NH₄In₂I₃ (P3m1) by r2SCAN+rVV10 -> pressure dependence of the mean index of refraction d⟨n⟩/dP 86.21 10⁻³ per GPa, maximum stress-optic coefficient 137.3 per TPa, max. AOFM for longitudinal acoustic waves 647.86 10⁻¹⁵ s³/kg, maximum n⁷p²/(ρv) for Brillouin scattering 2359.9 10⁻⁹ m² s/kg